DFT results

Formula; System; Method; Remark; Result
Mo(110) with half a monolayer of O adsorbed at three-fold hollows in a (2×1) pattern; C atom (bonded to 3 H and C) of intact adsorbed butanal, coverage 0.89 per nm²; PBEsol ΔSCF on r2SCAN+rVV10 geometries; "not checked against measurements; the hole is probably overscreened in this small cell"; core-level C 1s binding-energy shift (relative to C bonded to 3 H and C in gaseous butanal, after adding the adsorbate-free surface's work function) -1.00 eV
1 ML H(fcc)/Ru(0001); C atom (bonded to 2 H, N and C) of intact adsorbed BuNH2, coverage 0.99 per nm²; RPBE ΔSCF on r2SCAN+rVV10 geometries; "not checked against measurements; the hole is probably overscreened in this small cell"; core-level C 1s binding-energy shift (relative to C bonded to 2 H, N and C in gaseous BuNH2, after adding the adsorbate-free surface's work function) -0.49 eV
amorphous Al2O3 with 7.2 OH per nm²; "C atom (bonded to H and 2 N; one of 2 alike) of intact adsorbed 1,2,4-triazole, coverage 0.90 per nm²"; r2SCAN ΔSCF on r2SCAN+rVV10 geometries; "not checked against measurements; one small patch, and a learned potential made the glass; the surface is metastable, as it has a lower form; less sure, as electrons probably drifted into a level that the hole pulls down"; "core-level C 1s binding-energy shift (relative to C bonded to H and 2 N in gaseous triazole, 1.32 and 1.36 Å from its heavy neighbours) -0.02 eV; final-state (screening) part of the C 1s shift (relative to C bonded to H and 2 N in gaseous triazole, 1.32 and 1.36 Å from its heavy neighbours) -1.06 eV"
Si(100)-(2×1) with every dimer capped by one OH and one H, the OH groups aligned on one side of the row; "C atom (in C4H8O; bonded to H, O and C, and to Si of the surface) of reacted butanal (inserted into a surface Si-Si bond), coverage 0.85 per nm²"; HSE06 ΔSCF on r2SCAN+rVV10 geometries; "not checked against measurements; other products may be lower"; core-level C 1s binding-energy shift (relative to C bonded to H, O and C in gaseous butanal) -3.71 eV
α-cristobalite SiO2(101) with 4.9 Q³ silanols/nm²; "C atom (in C3H7ClSi; bonded to 2 H, C and Si) of the adsorbed product of the step O-Si(nPr)Cl2* + H → O-Si(nPr)Cl* + HCl (earlier: Si(nPr)Cl3 binds at O-H and loses Cl as HCl), coverage 0.61 per nm²"; PBEsol ΔSCF on r2SCAN+rVV10 geometries; "not checked against measurements; the product may have lower forms"; core-level C 1s binding-energy shift (relative to C bonded to 2 H, C and Si in gaseous Si(nPr)Cl3) -0.67 eV
hydroxylated monoclinic HfO2(-111) surface (2.3 terminal OH/nm², 2.3 bridging OH/nm²); "C atom (in C7H9Ru; bonded to 3 C and Ru) of the adsorbed product of the step O-H* + Ru(EtCp)(dmpd) → O-Ru(EtCp)* + Hdmpd (dmpd = 2,4-dimethylpentadienyl), coverage 0.76 per nm²"; HSE06 ΔSCF on r2SCAN+rVV10 geometries; "not checked against measurements; the product may have lower forms"; core-level C 1s binding-energy shift (relative to C bonded to 3 C and Ru in gaseous Ru(EtCp)(dmpd), 1.42, 1.43, 1.50 and 2.23 Å from its heavy neighbours) 0.08 eV